First-principles data

formula & case & functional & remark & ⁷¹Ga QCC (C_Q) [MHz] \\
\hline
amorphous Ga-Zn oxide (Ga:Zn = 5:1) & Ga atom (bonded to 4 O; 3.97 Å from the defect) at interstitial H (charge -1; as a hydroxyl; nearest metals Ga at 2.5 Å, Zn at 2.6 Å, Ga at 2.7 Å, Zn at 2.8 Å and Ga at 3.0 Å) & HSE06 on r²SCAN geometries & such values missed their lab check; a learned potential made the glass; metals trap two of the electrons & 29.5 \\